* AgAu$_3$In$_8$ [Pm-3m, #221]: PBEsol calculated band-gap energy 0.00 eV
* paramontroseite vanadium(IV) oxide [Pnma, #62], +2.4% (010) biaxial strain: r²SCAN density of states N(E) averaged over approximately E$_F$ ± 0.4 eV 0.422 states/eV per atom, spin polarization around the Fermi energy 99.96 %, maximum spin magnetic moment on a single atom 0.939 Bohr magnetons, E(ε) − E(0) 7.008 meV per atom, average in-plane stress (tensile positive) 4.473 GPa